Task: estimate the PBE+D3(BJ) result for a free-standing 2D crystal of P-gold(I) bromide (3-layer stack).
Answer: ionization potential 5.3 eV

Q: What does GGA-PBE give for a neutral potassium self-interstitial in monoclinic K2NaGaP2 [C2/c] (24-atom supercell)?
A: The largest shift of a host atom is 0.470 Å.

Task: estimate the SevenNet-l3i5 (machine-learned potential) result for rhombohedral ordered In0.5Ga0.5Sb0.25P0.75 [R3m] (remark: doubtful: the cell is unstable against strain in DFT).
Answer: bulk modulus 56 GPa

Q: What does GGA-PBEsol give for the (11-20) surface plane of rhombohedral MgSnCS [R3m] (t_film = 3.8 Å)?
A: The calculated smallest direct gap is 0.976 eV.

Task: estimate the DFT-LDA result for the (010) surface plane of monoclinic AlBNP [Cm] (t_film = 7.7 Å).
Answer: electron affinity 4.3 eV

Task: estimate the GGA-PBEsol result for the (11-20) surface plane of 1H-CaAlSi [P-6m2] (t_film = 8.4 Å).
Answer: density of states within about 0.2 eV of the Fermi level 0.540 states/eV per atom

Task: estimate the GGA-PBE result for lead at the antimony position (7-fold site) in Ir3Ge7-type molybdenum antimonide (substituted fraction x = 1/28).
Answer: substitution energy 1.1 eV

Task: estimate the GGA-PBE result for orthorhombic ordered Sn0.5Ge0.5 [Imm2].
Answer: formation energy 0.0 eV/atom

Q: What does r²SCAN give for a sheet of In2TeSe (remark: doubtful)?
A: The ionization potential is 5.6 eV.

Q: What does r2SCAN+D3(BJ) give for a free-standing 2D crystal of rhombohedral yttrium monochloride (YCl) [R-3m] (number of layers: 1)?
A: The formation energy is -1.7 eV/atom.

Task: estimate the r²SCAN result for monoclinic GeSe2O6 [P21/c].
Answer: lattice constant a 5.077 Å, lattice constant b 6.856 Å, lattice constant c 8.838 Å, density 4.257 g/cm³, mean distance to the nearest neighbour 1.740 Å and β of the conventional cell 124.1 °
When GeSe2O6 (P21/c) is measured, the density is 4.336 g/cm³ (α, monoclinic, single crystal, X-ray density from lattice parameters).

Q: What does HSE give for a sheet of WSSe [R3m] (2 layers) (remark: doubtful)?
A: The electron affinity is 4.4 eV.